{"compound": "Ti-Cu-Al compound TiCu6Al6", "space_group": "C2/m, no. 12", "system": "Pb replacing Al (site 2 of 3), substituted fraction x = 1/12", "method": "mBEEF", "remark": "doubtful: it includes the strain energy of another functional's geometry", "ΔE_sub [eV]": 1.89}
{"compound": "Mg7YZn5", "space_group": "C2", "system": "Ga substituting for Zn (12-fold site), 1 in 10", "method": "HSE06", "remark": "doubtful", "ΔE_sub [eV]": -0.15}
{"compound": "La3NOS2", "space_group": "C2/m, no. 12", "system": "Cl replacing S (6-fold site), substituted fraction x = 1/8", "method": "r²SCAN+SOC", "remark": "doubtful: it includes the strain energy of another functional's geometry", "ΔE_sub [eV]": 0.56}
{"compound": "TiCoPdGa", "space_group": "F-43m", "system": "In substituting for Ga, 1 in 8", "method": "r²SCAN", "remark": "doubtful: it includes the strain energy of another functional's geometry", "ΔE_sub [eV]": 0.62}
{"compound": "orthorhombic CaGe2O5", "system": "Si replacing O (site 3 of 4), substituted fraction x = 1/20", "method": "optB86b-vdW", "remark": "doubtful: it includes the strain energy of another functional's geometry", "ΔE_sub [eV]": 4.69}
{"compound": "Bi2Si3O9", "space_group": "P63/m, no. 176", "system": "Se replacing O (next to 2 Si), substituted fraction x = 1/18", "method": "r²SCAN", "ΔE_sub [eV]": 5.07}
{"compound": "Ga3AlP4 (gallium aluminum phosphide)", "space_group": "I-42m, no. 121", "system": "Sn replacing P, substituted fraction x = 1/16", "method": "OFR2", "remark": "doubtful: it includes the strain energy of another functional's geometry", "ΔE_sub [eV]": 2.27}
{"compound": "UPS", "space_group": "P4/nmm, no. 129", "system": "As replacing S, substituted fraction x = 1/8", "method": "PET-OMat-S (machine-learned potential)", "ΔE_sub [eV]": 1.49}